Calculated properties

SCAN+rVV10 run on CsNaMgO2 in C2/c, (1 1 0) face, thickness t = 10.0 Å finished: ionisation energy = 2.45 eV
AM05 run on YInGaN3, (100) film, about 11 Å thick (on the ordered crystal's own axes) finished: ionisation energy = 5.56 eV
HSE06 run on BaPbCl4 in P4/mmm, (101) surface, 4.1 Å film finished: ionisation energy = 7.63 eV
HSE06 run on NaCuBrI in P3m1, (11-20) face, thickness t = 10.8 Å finished: ionisation energy = 5.58 eV